First-principles data

## La2NiPtSi2 in Pc
MACE-MPA-0 (machine-learned potential) results
transverse speed of sound in a polycrystal: 1.983 km/s
elastic Debye temperature: 238.0 K